* Al$_4$C$_2$SeS in I$\bar{4}$: r²SCAN √⟨u_c²⟩ of S at 298 K 0.075 Å, rms displacement of S perpendicular to c at 298 K 0.070 Å
* CoGe(BO3)2 in R-3: r2SCAN+U √⟨u_c²⟩ of Co at 298 K 0.070 Å, rms displacement of Co perpendicular to c at 298 K 0.063 Å, √⟨u_c²⟩ of Ge at 298 K 0.058 Å, rms displacement of Ge perpendicular to c at 298 K 0.051 Å, √⟨u_c²⟩ of B at 298 K 0.071 Å, rms displacement of B perpendicular to c at 298 K 0.058 Å
* La$_6$NiGe$_2$S$_{14}$ in P3: r²SCAN √⟨u_c²⟩ of La at 298 K 0.094 Å, rms displacement of La perpendicular to c at 298 K 0.086 Å, √⟨u_c²⟩ of Ni at 298 K 0.119 Å, rms displacement of Ni perpendicular to c at 298 K 0.098 Å, √⟨u_c²⟩ of Ge at 298 K 0.077 Å, rms displacement of Ge perpendicular to c at 298 K 0.091 Å
* BiScO$_3$ (bismuth scandate) in Pnma: r²SCAN Bi a-axis RMS displacement at 298 K 0.079 Å, u$_{rms}$(Bi) along b at 298 K 0.095 Å, √⟨u_c²⟩ of Bi at 298 K 0.077 Å, Sc a-axis RMS displacement at 298 K 0.070 Å, u$_{rms}$(Sc) along b at 298 K 0.066 Å, √⟨u_c²⟩ of Sc at 298 K 0.070 Å
* K$_4$Ru(NO$_2$)$_6$ (potassium hexanitroruthenate(II)) in R$\bar{3}$: r²SCAN √⟨u_c²⟩ of K at 298 K 0.147 Å, rms displacement of K perpendicular to c at 298 K 0.157 Å, √⟨u_c²⟩ of Ru at 298 K 0.111 Å, rms displacement of Ru perpendicular to c at 298 K 0.102 Å, √⟨u_c²⟩ of N at 298 K 0.124 Å, rms displacement of N perpendicular to c at 298 K 0.121 Å
* MnZrS3 in P21/m: r²SCAN S a-axis RMS displacement at 298 K 0.084 Å, u$_{rms}$(S) along b at 298 K 0.079 Å, √⟨u_c²⟩ of S at 298 K 0.082 Å
* BaSe$_2$ (barium diselenide) in C2/c: r2SCAN+rVV10 Ba a-axis RMS displacement at 298 K 0.126 Å, u$_{rms}$(Ba) along b at 298 K 0.130 Å, √⟨u_c²⟩ of Ba at 298 K 0.124 Å, Se a-axis RMS displacement at 298 K 0.123 Å, u$_{rms}$(Se) along b at 298 K 0.141 Å, √⟨u_c²⟩ of Se at 298 K 0.139 Å
* Ba$_3$Sc$_2$O$_6$ in I4/mmm: r²SCAN √⟨u_c²⟩ of Ba at 298 K 0.080 Å, rms displacement of Ba perpendicular to c at 298 K 0.084 Å, √⟨u_c²⟩ of Sc at 298 K 0.072 Å, rms displacement of Sc perpendicular to c at 298 K 0.068 Å, √⟨u_c²⟩ of O at 298 K 0.106 Å, rms displacement of O perpendicular to c at 298 K 0.097 Å
* Ag$_2$SiP$_2$ in I$\bar{4}$2d: r²SCAN √⟨u_c²⟩ of Ag at 298 K 0.140 Å, rms displacement of Ag perpendicular to c at 298 K 0.147 Å, √⟨u_c²⟩ of Si at 298 K 0.083 Å, rms displacement of Si perpendicular to c at 298 K 0.081 Å, √⟨u_c²⟩ of P at 298 K 0.100 Å, rms displacement of P perpendicular to c at 298 K 0.086 Å
* Sr$_2$CaSe$_3$ in Immm: r2SCAN+rVV10 Sr a-axis RMS displacement at 298 K 0.093 Å, u$_{rms}$(Sr) along b at 298 K 0.092 Å, √⟨u_c²⟩ of Sr at 298 K 0.095 Å, Ca a-axis RMS displacement at 298 K 0.098 Å, u$_{rms}$(Ca) along b at 298 K 0.108 Å, √⟨u_c²⟩ of Ca at 298 K 0.097 Å
* LiB$_6$C in Amm2: r²SCAN Li a-axis RMS displacement at 298 K 0.124 Å, u$_{rms}$(Li) along b at 298 K 0.091 Å, √⟨u_c²⟩ of Li at 298 K 0.098 Å, B a-axis RMS displacement at 298 K 0.055 Å, u$_{rms}$(B) along b at 298 K 0.058 Å, √⟨u_c²⟩ of B at 298 K 0.055 Å
* C4H6CuO6 in P21/c: r2SCAN+rVV10 C a-axis RMS displacement at 298 K 0.128 Å, u$_{rms}$(C) along b at 298 K 0.152 Å, √⟨u_c²⟩ of C at 298 K 0.135 Å, O a-axis RMS displacement at 298 K 0.134 Å, u$_{rms}$(O) along b at 298 K 0.164 Å, √⟨u_c²⟩ of O at 298 K 0.140 Å
* SrCaW$_2$O$_8$ in I$\bar{4}$m2: r²SCAN √⟨u_c²⟩ of Sr at 298 K 0.089 Å, rms displacement of Sr perpendicular to c at 298 K 0.103 Å, √⟨u_c²⟩ of Ca at 298 K 0.102 Å, rms displacement of Ca perpendicular to c at 298 K 0.109 Å, √⟨u_c²⟩ of W at 298 K 0.087 Å, rms displacement of W perpendicular to c at 298 K 0.097 Å
* BaSr$_2$Fe$_2$O$_6$ in I4/mmm: r2SCAN+U √⟨u_c²⟩ of O at 298 K 0.098 Å, rms displacement of O perpendicular to c at 298 K 0.093 Å
* CaSnS$_2$F in P4/nmm: r2SCAN+rVV10 √⟨u_c²⟩ of Ca at 298 K 0.105 Å, rms displacement of Ca perpendicular to c at 298 K 0.085 Å, √⟨u_c²⟩ of Sn at 298 K 0.104 Å, rms displacement of Sn perpendicular to c at 298 K 0.088 Å, √⟨u_c²⟩ of S at 298 K 0.108 Å, rms displacement of S perpendicular to c at 298 K 0.100 Å
* stillwellite-type PrGeBO$_5$ in P3$_1$: r²SCAN √⟨u_c²⟩ of O at 298 K 0.078 Å, rms displacement of O perpendicular to c at 298 K 0.093 Å
* LaIr2B2 in Fddd: r²SCAN La a-axis RMS displacement at 298 K 0.080 Å, u$_{rms}$(La) along b at 298 K 0.079 Å, √⟨u_c²⟩ of La at 298 K 0.098 Å, Ir a-axis RMS displacement at 298 K 0.062 Å, u$_{rms}$(Ir) along b at 298 K 0.061 Å, √⟨u_c²⟩ of Ir at 298 K 0.062 Å
* NaGaO2 in Pna21: r²SCAN Na a-axis RMS displacement at 298 K 0.119 Å, u$_{rms}$(Na) along b at 298 K 0.100 Å, √⟨u_c²⟩ of Na at 298 K 0.124 Å, Ga a-axis RMS displacement at 298 K 0.079 Å, u$_{rms}$(Ga) along b at 298 K 0.076 Å, √⟨u_c²⟩ of Ga at 298 K 0.081 Å
* Gd3FeO6 in Cmc21: r2SCAN+U Gd a-axis RMS displacement at 298 K 0.066 Å, u$_{rms}$(Gd) along b at 298 K 0.068 Å, √⟨u_c²⟩ of Gd at 298 K 0.065 Å, Fe a-axis RMS displacement at 298 K 0.078 Å, u$_{rms}$(Fe) along b at 298 K 0.071 Å, √⟨u_c²⟩ of Fe at 298 K 0.060 Å
* LiMnFeO$_4$ in Imma: r2SCAN+U Li a-axis RMS displacement at 298 K 0.093 Å, u$_{rms}$(Li) along b at 298 K 0.116 Å, √⟨u_c²⟩ of Li at 298 K 0.100 Å, Mn a-axis RMS displacement at 298 K 0.054 Å, u$_{rms}$(Mn) along b at 298 K 0.063 Å, √⟨u_c²⟩ of Mn at 298 K 0.057 Å
* Tl3AsS4 in Pnma: r2SCAN+rVV10 Tl a-axis RMS displacement at 298 K 0.168 Å, u$_{rms}$(Tl) along b at 298 K 0.201 Å, √⟨u_c²⟩ of Tl at 298 K 0.175 Å, As a-axis RMS displacement at 298 K 0.119 Å, u$_{rms}$(As) along b at 298 K 0.146 Å, √⟨u_c²⟩ of As at 298 K 0.126 Å
* columbite-type zinc metavanadate: r²SCAN O a-axis RMS displacement at 298 K 0.078 Å, u$_{rms}$(O) along b at 298 K 0.082 Å, √⟨u_c²⟩ of O at 298 K 0.075 Å
* Sr$_2$TaVO$_6$ in I4/m: r2SCAN+U √⟨u_c²⟩ of Sr at 298 K 0.082 Å, rms displacement of Sr perpendicular to c at 298 K 0.084 Å, √⟨u_c²⟩ of Ta at 298 K 0.052 Å, rms displacement of Ta perpendicular to c at 298 K 0.052 Å, √⟨u_c²⟩ of V at 298 K 0.054 Å, rms displacement of V perpendicular to c at 298 K 0.055 Å
* BiScO$_4$ in Cmmm: r²SCAN Bi a-axis RMS displacement at 298 K 0.056 Å, u$_{rms}$(Bi) along b at 298 K 0.071 Å, √⟨u_c²⟩ of Bi at 298 K 0.050 Å, Sc a-axis RMS displacement at 298 K 0.071 Å, u$_{rms}$(Sc) along b at 298 K 0.070 Å, √⟨u_c²⟩ of Sc at 298 K 0.062 Å
* MnFe$_2$Sn$_3$ in Cmmm: r²SCAN Mn a-axis RMS displacement at 298 K 0.069 Å, u$_{rms}$(Mn) along b at 298 K 0.074 Å, √⟨u_c²⟩ of Mn at 298 K 0.081 Å, Fe a-axis RMS displacement at 298 K 0.079 Å, u$_{rms}$(Fe) along b at 298 K 0.072 Å, √⟨u_c²⟩ of Fe at 298 K 0.075 Å
* NiPtGeO6 in P-31c: r2SCAN+U √⟨u_c²⟩ of O at 298 K 0.076 Å, rms displacement of O perpendicular to c at 298 K 0.069 Å
* AgPtIrO$_6$ in P$\bar{3}$1c: r²SCAN √⟨u_c²⟩ of O at 298 K 0.104 Å, rms displacement of O perpendicular to c at 298 K 0.087 Å
* KBe2(BO3)F2 in R32: r²SCAN √⟨u_c²⟩ of K at 298 K 0.167 Å, rms displacement of K perpendicular to c at 298 K 0.131 Å, √⟨u_c²⟩ of Be at 298 K 0.129 Å, rms displacement of Be perpendicular to c at 298 K 0.076 Å, √⟨u_c²⟩ of B at 298 K 0.132 Å, rms displacement of B perpendicular to c at 298 K 0.063 Å
* SrCa$_4$P$_8$ in C2/m: r²SCAN P a-axis RMS displacement at 298 K 0.084 Å, u$_{rms}$(P) along b at 298 K 0.085 Å, √⟨u_c²⟩ of P at 298 K 0.087 Å
* tetragonal pentatantalum trisilicide: r²SCAN √⟨u_c²⟩ of Ta at 298 K 0.053 Å, rms displacement of Ta perpendicular to c at 298 K 0.052 Å, √⟨u_c²⟩ of Si at 298 K 0.061 Å, rms displacement of Si perpendicular to c at 298 K 0.055 Å
* hcp silver in P6$_3$/mmc: r²SCAN √⟨u_c²⟩ of Ag at 298 K 0.097 Å, rms displacement of Ag perpendicular to c at 298 K 0.100 Å
* LiSiBO$_4$ in I$\bar{4}$: r²SCAN √⟨u_c²⟩ of Li at 298 K 0.135 Å, rms displacement of Li perpendicular to c at 298 K 0.099 Å, √⟨u_c²⟩ of Si at 298 K 0.060 Å, rms displacement of Si perpendicular to c at 298 K 0.058 Å, √⟨u_c²⟩ of B at 298 K 0.066 Å, rms displacement of B perpendicular to c at 298 K 0.065 Å